a-In–Ga–Zn–O with cation ratio In:Ga:Zn = 2:3:1, O atom (neighbours Ga at 1.84 Å (which has 4 O), In at 2.17 Å (5 O), In at 2.44 Å (6 O), In at 2.49 Å (5 O); 2.49 Å from the defect) at an O vacancy with one H 2.1 Å away (charge -1; as H on metal; the missing O was bonded to 1 In and 2 Ga; the metals nearest to the vacant site are Ga at 1.6 Å, Ga at 1.6 Å, In at 2.3 Å, Ga at 3.5 Å and Ga at 3.8 Å); r2SCAN ΔSCF (remark: not checked against measurements; a learned potential made the glass; metals trap two of the electrons, and in HSE06 such forms are almost never as stable as charge +1; without the cell's charged background, about 0.2 eV higher per unit of positive charge); core-electron binding energy shift ΔCEBE of O 1s from the O mean in the defect-free film -0.34 eV